{"compound": "Bi3SbTe6", "system": "nanosheet", "method": "PBE0@PBE", "ionization potential (IP) [eV]": 5.9}
{"compound": "half-Heusler TiNiSi", "method": "PBEsol", "hole effective mass (harmonic mean over directions) [mₑ]": 1.127, "Hill-averaged shear modulus G_H [GPa]": 100.5, "isotropic Young's modulus in the Voigt–Reuss–Hill (VRH) scheme [GPa]": 252.1, "single-crystal elastic constant C11 [GPa]": 289.2, "single-crystal elastic constant C12 [GPa]": 112.0}
{"compound": "ferroelectric sodium nitrite", "system": "Se-on-N substitution, site fraction 1/8", "method": "WC", "remark": "doubtful: it includes the strain energy of another functional's geometry", "substitution energy E_sub [eV]": -0.2}
{"compound": "Cd3F2Cl4", "space_group": "I4/mmm", "method": "PET-MAD-S 1.6 (machine-learned potential)", "ω_max(Γ) of the simulation cell [cm⁻¹]": 523.0}
{"compound": "InGaAs2 (010)", "space_group": "Cm", "system": "10.4-Å-thick slab", "method": "PBE", "electron affinity (EA) [eV]": 3.9}
{"compound": "VNbO4 (100)", "space_group": "P-421m", "system": "9.4-Å-thick slab", "method": "PBE", "DOS within ~0.2 eV of E_F [states/eV per atom]": 0.405, "electron spin polarization in an energy window around E_F [%]": 99.84, "largest local spin magnetic moment μ_spin [μB]": 1.862}
{"compound": "Ge3Sn2SiN8", "space_group": "Pm", "system": "neutral Ge-site vacancy (site 3 of 3), 28 atoms per supercell", "method": "HSE06@PBE", "calculated E_LUMO − E_HOMO [eV]": 0.616, "net spin magnetization integrated over the cell [μB]": 4, "largest local spin magnetic moment μ_spin [μB]": 0.349}
{"compound": "BiVC2", "space_group": "P3m1", "system": "nanosheet, 1-layer slab", "method": "vdW-DF-cx", "remark": "doubtful", "workfunction [eV]": 4.5}